First-principles data

With r²SCAN on r²SCAN+rVV10 geometries, we obtain for a C atom (in C2H6Ga; bonded to 3 H and Ga; one of 2 alike) of the adsorbed product of the step O-H* + GaMe3 → O-GaMe2* + CH4 on low-cristobalite SiO2 (101) facet terminated by single silanols at 4.9/nm² (adsorbed at an areal density of 0.61/nm²) (remark: the product may have lower forms) a ground-state q_Bader(C) of -0.46 e, a QTAIM charge of C in the presence of the core hole, including the hole's charge of -1.20 e, a gain in QTAIM electron population of the adsorbate due to the core hole (exaggerates the charge transfer) of 0.11 and a range of initial-state C 1s core-level shifts among like atoms (max − min) of 0.09 eV.